DFT results

We ran PBEsol on r2SCAN+rVV10 geometries on the 8-formula-unit SrTiO3 perovskite supercell with 4 Na substituted for Sr and 4 Ta for Ti (P1, one SQS, σ_ij = 0, pseudocubic frame with a ≤ b ≤ c) (remark: not checked against measurements) and found that its average a-axis dynamical effective charge of strontium is 2.44 e, its average Z*_bb(Sr) is 2.46 e, its Born effective charge along c averaged over all Sr ions is 2.59 e, its average a-axis dynamical effective charge of sodium is 1.13 e, its average Z*_bb(Na) is 1.14 e and its Born effective charge along c averaged over all Na ions is 1.12 e.